With DD-PBE0 on HSE06 geometries, we obtain for a substitutional nitrogen impurity at the oxygen site in bixbyite yttria (charge 0, spin 1/2, about C1 symmetry, nucleus: O with 4 Y at 2.22 to 2.34 Å, 4.6 Å from the atom with the most spin) a Fermi contact hyperfine coupling a_iso of ¹⁷O of -6.42 MHz, an axial component of the ¹⁷O hyperfine tensor, (A∥ − A_iso)/2 of -2.53 MHz, an oxygen-17 quadrupole coupling constant (QCC) of -0.71 MHz and a local spin population from Voronoi analysis of 0.014 electrons.
With DD-PBE0 on HSE06 geometries, we obtain for a substitutional nickel impurity at the hafnium site in monoclinic hafnia (P2_1/c, monoclinic) (charge +1, spin 1/2, about C1 symmetry, nucleus: O with 3 Hf at 2.03 to 2.16 Å, 3.01 Å from the atom with the most spin) (remark: a lower, rearranged state exists; the ground state is unsure) a Fermi contact hyperfine coupling a_iso of ¹⁷O of -2.84 MHz, an axial component of the ¹⁷O hyperfine tensor, (A∥ − A_iso)/2 of -3.57 MHz, an oxygen-17 quadrupole coupling constant (QCC) of -1.04 MHz and a local spin population from Voronoi analysis of 0.019 electrons.
Calculations on a substitutional copper impurity at the hafnium site in ordered Hf0.5Zr0.5O2 (Pc, monoclinic) (polar orthorhombic phase, Hf and Zr in alternate (001) planes, charge -2, spin 1/2, about C1 symmetry, nucleus: O with 1 Cu at 1.99 Å, 1 Hf at 2.08 Å and 1 Zr at 2.09 Å, 1.99 Å from the atom with the most spin, mean of 2 alike) with HSE06 hybrid DFT yield a Fermi contact hyperfine coupling a_iso of ¹⁷O of -39.3 MHz, an axial component of the ¹⁷O hyperfine tensor, (A∥ − A_iso)/2 of -10.5 MHz, a local spin population from Voronoi analysis of 0.059 electrons, a s-orbital spin population in the atom's PAW sphere of 0.005 electrons and a p-orbital spin population in the atom's PAW sphere of 0.050 electrons.
With DD-PBE0 on HSE06 geometries, we obtain for copper at an interstitial site paired with a substitutional carbon impurity at the oxygen site in α-quartz silica (P3_221, trigonal) (charge 0, spin 1/2, about C1 symmetry, nucleus: O with 2 Si at 1.61 to 1.63 Å, 3.71 Å from the atom with the most spin) a Fermi contact hyperfine coupling a_iso of ¹⁷O of -4.25 MHz, an axial component of the ¹⁷O hyperfine tensor, (A∥ − A_iso)/2 of -0.77 MHz, an oxygen-17 quadrupole coupling constant (QCC) of -5.74 MHz and a local spin population from Voronoi analysis of 0.005 electrons.
With r2SCAN on HSE06 geometries, we obtain for the aluminum vacancy in corundum (aluminum oxide) (charge +1, spin 1, about C1 symmetry, nucleus: O with 4 Al at 1.86 to 2.07 Å, 2.28 Å from the atom with the most spin) (remark: the state is in doubt; in a test radical the isotropic part was over 25% off the all-electron value) a Fermi contact hyperfine coupling a_iso of ¹⁷O of -20.3 MHz and an axial component of the ¹⁷O hyperfine tensor, (A∥ − A_iso)/2 of -13.4 MHz.
Calculations on the titanium vacancy in rutile titanium dioxide (charge -3, spin 1/2, about C1 symmetry, nucleus: O with 2 Ti at 1.75 to 1.85 Å, 2.8 Å from the atom with the most spin) with PBEsol on HSE06 geometries (remark: this charge is never the stable one) yield a Fermi contact hyperfine coupling a_iso of ¹⁷O of -2.86 MHz, an axial component of the ¹⁷O hyperfine tensor, (A∥ − A_iso)/2 of -4.28 MHz, an oxygen-17 quadrupole coupling constant (QCC) of -0.75 MHz and a local spin population from Voronoi analysis of 0.028 electrons.
With DD-PBE0 on HSE06 geometries, we obtain for the indium vacancy in IGZO (InGaZnO4) (P2/m, monoclinic) (Ga and Zn ordered in rows, charge 0, spin 1/2, on the In site with 6 O at a mean 2.19 Å, about C1 symmetry, nucleus: O with 2 Ga at 1.87 to 1.91 Å and 1 Zn at 2.00 Å, 2.76 Å from the atom with the most spin) (remark: the state is in doubt) a Fermi contact hyperfine coupling a_iso of ¹⁷O of -3.98 MHz, an axial component of the ¹⁷O hyperfine tensor, (A∥ − A_iso)/2 of -3.01 MHz, an oxygen-17 quadrupole coupling constant (QCC) of 5.17 MHz and a local spin population from Voronoi analysis of 0.015 electrons.
With PBEsol on HSE06 geometries, we obtain for hydrogen at an interstitial site paired with an oxygen antisite on the nitrogen site in disilicon dinitride oxide (Si2N2O) (Cmc2_1, orthorhombic) (charge +1, spin 1/2, about C1 symmetry, nucleus: O with 2 Si at 1.61 to 1.62 Å, 2.42 Å from the atom with the most spin) (remark: this charge is never the stable one) a Fermi contact hyperfine coupling a_iso of ¹⁷O of -16.6 MHz, an axial component of the ¹⁷O hyperfine tensor, (A∥ − A_iso)/2 of -3.95 MHz, an oxygen-17 quadrupole coupling constant (QCC) of -5.01 MHz and a local spin population from Voronoi analysis of 0.024 electrons.
With HSE06 hybrid DFT, we obtain for a substitutional nitrogen impurity at the oxygen site in zircon-type hafnium silicate (charge 0, spin 1/2, about Cs symmetry, nucleus: O with 1 Si at 1.63 Å and 2 Hf at 2.11 to 2.28 Å, 2.82 Å from the atom with the most spin, mean of 2 alike) a Fermi contact hyperfine coupling a_iso of ¹⁷O of -7.99 MHz, an axial component of the ¹⁷O hyperfine tensor, (A∥ − A_iso)/2 of -3.74 MHz, a local spin population from Voronoi analysis of 0.021 electrons, a s-orbital spin population in the atom's PAW sphere of 0.001 electrons and a p-orbital spin population in the atom's PAW sphere of 0.017 electrons.
With HSE06 hybrid DFT, we obtain for the oxygen vacancy paired with a substitutional nitrogen impurity at the oxygen site in zincite (zinc oxide) (charge 0, spin 1/2, about Cs symmetry, nucleus: O with 4 Zn at 1.94 to 1.99 Å, 1.94 Å from the atom with the most spin, mean of 2 alike, the higher in isotropic coupling's size of 2 such) (remark: this charge is never the stable one) a Fermi contact hyperfine coupling a_iso of ¹⁷O of -18.2 MHz, an axial component of the ¹⁷O hyperfine tensor, (A∥ − A_iso)/2 of -3.89 MHz, an oxygen-17 quadrupole coupling constant (QCC) of -0.84 MHz, a nuclear quadrupole coupling asymmetry η of 0.34, a local spin population from Voronoi analysis of 0.026 electrons and a s-orbital spin population in the atom's PAW sphere of 0.002 electrons.
With HSE06 hybrid DFT, we obtain for the gallium vacancy in β-gallium(III) oxide (C2/m, monoclinic) (charge +1, spin 1, on the Ga site with 4 O at a mean 1.84 Å, about C1 symmetry, nucleus: O with 1 O at 1.31 Å and 1 Ga at 2.17 Å, 6.56 Å from the atom with the most spin) (remark: a lower, rearranged state exists; the state is in doubt) a Fermi contact hyperfine coupling a_iso of ¹⁷O of -26.0 MHz, an axial component of the ¹⁷O hyperfine tensor, (A∥ − A_iso)/2 of -50.2 MHz, an oxygen-17 quadrupole coupling constant (QCC) of 15.9 MHz, a nuclear quadrupole coupling asymmetry η of 0.80, a local spin population from Voronoi analysis of 0.581 electrons and a s-orbital spin population in the atom's PAW sphere of 0.010 electrons.